First-principles data

## FeMn3Pd2 (P4/mmm)
OFR2 results
N(E) within ~0.2 eV of EF: 0.656 states/eV per atom
degree of spin polarisation around EF: 24.36 %
maximum atom-resolved spin moment: 3.880 μB

## CaLaGaSn (Amm2)
PET-MAD-S 1.6 (machine-learned potential) results
mean atomic volume: 29 Å³/atom